DFT results

Calculations on the (010) surface of O5 Ta1 V1 [P2_1/m, #11] (9.3 Å thin film) with GGA-PBEsol yield an ionization potential of 6.4 eV. With DFT-LDA, we obtain for S5 Se3 Sn4 [Cm, #8] a hole effective mass mh* harmonically averaged over directions of 0.677 m₀. Calculations on a sheet of MnPtSeS3 with DFT-LDA (remark: doubtful) yield an electron affinity χ of 5.9 eV. With MACE-MPA-0 (machine-learned potential), we obtain for In12P6BiSb4As [Cm] a Voigt–Reuss–Hill shear modulus of 17.46 GPa, a VRH Young's modulus of 46.74 GPa, a highest Gamma-point phonon wavenumber of the calculated cell of 287.5 1/cm, a mixing energy relative to In6P3Sb2As and In6P3BiSb2 in the Cm structure of 0.535 meV per atom, a Poisson's ratio (Voigt–Reuss–Hill average) of 0.339 and a polycrystalline longitudinal sound velocity of 3.699 km/s. Calculations on Ag1 Ge1 K1 O3 [C2/c, #15] with GGA-PBEsol yield an effective mass of electrons of 0.36 m₀. With optB88-vdW, we obtain for Hf1 O4 Ti1 [I4_1/a, #88] (remark: doubtful: the cell and its end members may not have kept one structure) a mixing energy relative to HfO2 and TiO2 in the P42/nmc structure of -58.92 meV per atom. With PET-OMat-S (machine-learned potential), we obtain for the (010) surface of PdCuSn2 [Pnnm] (7.0 Å film) a γ_surf of 0.7 J m⁻². With DFT-LDA, we obtain for a two-dimensional (2D) nanosheet of O1 Pb1 [P4/nmm, #129] (number of layers: 3) an electron affinity χ of 3.0 eV.